compound	space group	case	method	E_vac − E_VBM [eV]
monoclinic Cd4SSe3	C2/m, monoclinic	(010) surface plane, 7.9 Å thick film	DFT (LDA)	5.30